Simulation summary

Q: What does PBEsol+D3(BJ) give for Ca2ZnO2I2 (C2/m) (remark: doubtful: it relaxed to a cell whose proportions differ from the given one's by over 8%)?
A: The volume is 20.5 Å³/atom.